r2SCAN predicts that a neutral vacant Ir site in cubic AgIr<sub>2</sub>S<sub>4</sub> in Fd-3m (Ir-rich) has a defect formation energy of 2.95 eV.